Computed values

ωB97M-V/C-PCM//B3LYP-D4 run on the aqueous cleavage of the Zr-O bond of Zr(OSiH3)2(OH)-OSiH3 (a cluster model of a silicate of Zr) by HF with H3O⁺, 3 further explicit waters, etchant at 1 mol/L, its parts already together, a path on which the metal first binds the new group (remark: this method missed its lab check; the change with temperature is unreliable; the metal has fewer neighbors than in many solids, so may react far more easily than its film; the metal may hold too few waters; ωB97M-V's barriers on metals are below measured ones; forms with a further bridge, which can be much lower, were left out) finished: log10 of the Eyring rate constant per bond (s⁻¹) at 80 °C and 1 M preassociated etchant = 8.6